First-principles data

ZnGa2SnN4 (I-4), temperature: 300 by HSE06 => BTE-calculated κ_latt in the direction of easiest heat flow at 300 K (DFT-HSE06) 65.39 W m-1 K-1, direction-averaged LTC in the isotopically pure limit at 300 K (phonon BTE at the HSE06 level) 72.65 W m-1 K-1, 4-phonon scattering normalised by total scattering for heat-transporting modes at 300 K (phonon Boltzmann equation, HSE06 hybrid DFT) 3.1 %, MFP below which phonons contribute 50% of κ_lat at 300 K (HSE06, BTE) 310.4 nm, aa component of the lattice thermal conductivity tensor at 300 K (phonon Boltzmann equation, DFT-HSE06) 64.15 W m-1 K-1, κ_lat along the b axis at 300 K from the phonon Boltzmann equation in HSE06 64.15 W m-1 K-1
PrVO4 (P2_1/c, no. 14), temperature: 300 by HSE06 => BTE-calculated κ_latt in the direction of easiest heat flow at 300 K (DFT-HSE06) 2.28 W m-1 K-1, direction-averaged LTC in the isotopically pure limit at 300 K (phonon BTE at the HSE06 level) 2.10 W m-1 K-1, 4-phonon scattering normalised by total scattering for heat-transporting modes at 300 K (phonon Boltzmann equation, HSE06 hybrid DFT) 9.8 %, MFP below which phonons contribute 50% of κ_lat at 300 K (HSE06, BTE) 9.5 nm, aa component of the lattice thermal conductivity tensor at 300 K (phonon Boltzmann equation, DFT-HSE06) 1.86 W m-1 K-1, κ_lat along the b axis at 300 K from the phonon Boltzmann equation in HSE06 2.17 W m-1 K-1
CaHf6TiCo6PtSb7As (R3m, no. 160), temperature: 300 by HSE06 (remark: k-mesh untested) => BTE-calculated κ_latt in the direction of easiest heat flow at 300 K (DFT-HSE06) 9.95 W m-1 K-1, direction-averaged LTC in the isotopically pure limit at 300 K (phonon BTE at the HSE06 level) 7.57 W m-1 K-1, aa component of the lattice thermal conductivity tensor at 300 K (phonon Boltzmann equation, DFT-HSE06) 9.95 W m-1 K-1, κ_lat along the b axis at 300 K from the phonon Boltzmann equation in HSE06 9.95 W m-1 K-1, lattice thermal conductivity along the c axis at 300 K (BTE, HSE06) 2.60 W m-1 K-1
B1 CaO, temperature: 300 by HSE06 => BTE-calculated κ_latt in the direction of easiest heat flow at 300 K (DFT-HSE06) 25.44 W m-1 K-1, direction-averaged LTC in the isotopically pure limit at 300 K (phonon BTE at the HSE06 level) 26.39 W m-1 K-1, 4-phonon scattering normalised by total scattering for heat-transporting modes at 300 K (phonon Boltzmann equation, HSE06 hybrid DFT) 10.0 %, MFP below which phonons contribute 50% of κ_lat at 300 K (HSE06, BTE) 32.2 nm, aa component of the lattice thermal conductivity tensor at 300 K (phonon Boltzmann equation, DFT-HSE06) 25.44 W m-1 K-1, κ_lat along the b axis at 300 K from the phonon Boltzmann equation in HSE06 25.44 W m-1 K-1; vs experimental value: thermal conductivity 14 W/(m K) (ceramic, pore-free)
calcite-type AlBO3, temperature: 300, grain: 20 by HSE06 => BTE-calculated κ_latt in the direction of easiest heat flow at 300 K (DFT-HSE06) 42.93 W m-1 K-1, direction-averaged LTC in the isotopically pure limit at 300 K (phonon BTE at the HSE06 level) 42.72 W m-1 K-1, 4-phonon scattering normalised by total scattering for heat-transporting modes at 300 K (phonon Boltzmann equation, HSE06 hybrid DFT) 3.4 %, MFP below which phonons contribute 50% of κ_lat at 300 K (HSE06, BTE) 35.3 nm, aa component of the lattice thermal conductivity tensor at 300 K (phonon Boltzmann equation, DFT-HSE06) 42.93 W m-1 K-1, κ_lat along the b axis at 300 K from the phonon Boltzmann equation in HSE06 42.93 W m-1 K-1
ZnGaON (R3m, no. 160), temperature: 300, grain: 20 by HSE06 => BTE-calculated κ_latt in the direction of easiest heat flow at 300 K (DFT-HSE06) 61.83 W m-1 K-1, direction-averaged LTC in the isotopically pure limit at 300 K (phonon BTE at the HSE06 level) 64.87 W m-1 K-1, 4-phonon scattering normalised by total scattering for heat-transporting modes at 300 K (phonon Boltzmann equation, HSE06 hybrid DFT) 5.3 %, MFP below which phonons contribute 50% of κ_lat at 300 K (HSE06, BTE) 194.7 nm, aa component of the lattice thermal conductivity tensor at 300 K (phonon Boltzmann equation, DFT-HSE06) 61.83 W m-1 K-1, κ_lat along the b axis at 300 K from the phonon Boltzmann equation in HSE06 61.83 W m-1 K-1
TlPb3Cu2GaSiO8 (P-1, no. 2), temperature: 300 by HSE06 => BTE-calculated κ_latt in the direction of easiest heat flow at 300 K (DFT-HSE06) 0.73 W m-1 K-1, direction-averaged LTC in the isotopically pure limit at 300 K (phonon BTE at the HSE06 level) 0.58 W m-1 K-1, 4-phonon scattering normalised by total scattering for heat-transporting modes at 300 K (phonon Boltzmann equation, HSE06 hybrid DFT) 23.2 %, MFP below which phonons contribute 50% of κ_lat at 300 K (HSE06, BTE) 11.2 nm, aa component of the lattice thermal conductivity tensor at 300 K (phonon Boltzmann equation, DFT-HSE06) 0.62 W m-1 K-1, κ_lat along the b axis at 300 K from the phonon Boltzmann equation in HSE06 0.66 W m-1 K-1
AlMoF6 (R-3), temperature: 300 by HSE06 (remark: without scattering by spins) => BTE-calculated κ_latt in the direction of easiest heat flow at 300 K (DFT-HSE06) 8.24 W m-1 K-1, direction-averaged LTC in the isotopically pure limit at 300 K (phonon BTE at the HSE06 level) 6.70 W m-1 K-1, aa component of the lattice thermal conductivity tensor at 300 K (phonon Boltzmann equation, DFT-HSE06) 5.89 W m-1 K-1, κ_lat along the b axis at 300 K from the phonon Boltzmann equation in HSE06 5.89 W m-1 K-1, lattice thermal conductivity along the c axis at 300 K (BTE, HSE06) 8.24 W m-1 K-1
Al6TeO12 (R-3, no. 148), temperature: 300 by HSE06 => BTE-calculated κ_latt in the direction of easiest heat flow at 300 K (DFT-HSE06) 23.30 W m-1 K-1, direction-averaged LTC in the isotopically pure limit at 300 K (phonon BTE at the HSE06 level) 21.99 W m-1 K-1, 4-phonon scattering normalised by total scattering for heat-transporting modes at 300 K (phonon Boltzmann equation, HSE06 hybrid DFT) 1.8 %, MFP below which phonons contribute 50% of κ_lat at 300 K (HSE06, BTE) 66.9 nm, aa component of the lattice thermal conductivity tensor at 300 K (phonon Boltzmann equation, DFT-HSE06) 20.93 W m-1 K-1, κ_lat along the b axis at 300 K from the phonon Boltzmann equation in HSE06 20.93 W m-1 K-1
PbCu2O2 (C2/c, no. 15), temperature: 300 by HSE06 => BTE-calculated κ_latt in the direction of easiest heat flow at 300 K (DFT-HSE06) 4.42 W m-1 K-1, direction-averaged LTC in the isotopically pure limit at 300 K (phonon BTE at the HSE06 level) 3.50 W m-1 K-1, 4-phonon scattering normalised by total scattering for heat-transporting modes at 300 K (phonon Boltzmann equation, HSE06 hybrid DFT) 13.2 %, MFP below which phonons contribute 50% of κ_lat at 300 K (HSE06, BTE) 27.4 nm, aa component of the lattice thermal conductivity tensor at 300 K (phonon Boltzmann equation, DFT-HSE06) 3.05 W m-1 K-1, κ_lat along the b axis at 300 K from the phonon Boltzmann equation in HSE06 3.20 W m-1 K-1
CsCuPTeSe2 (P2_1/c, no. 14), temperature: 300 by HSE06 => BTE-calculated κ_latt in the direction of easiest heat flow at 300 K (DFT-HSE06) 0.48 W m-1 K-1, direction-averaged LTC in the isotopically pure limit at 300 K (phonon BTE at the HSE06 level) 0.26 W m-1 K-1, 4-phonon scattering normalised by total scattering for heat-transporting modes at 300 K (phonon Boltzmann equation, HSE06 hybrid DFT) 26.0 %, MFP below which phonons contribute 50% of κ_lat at 300 K (HSE06, BTE) 2.7 nm, aa component of the lattice thermal conductivity tensor at 300 K (phonon Boltzmann equation, DFT-HSE06) 0.48 W m-1 K-1, κ_lat along the b axis at 300 K from the phonon Boltzmann equation in HSE06 0.15 W m-1 K-1
CaMg2(PO4)2 (P-3, no. 147) by HSE06 => BTE-calculated κ_latt in the direction of easiest heat flow at 300 K (DFT-HSE06) 3.38 W m-1 K-1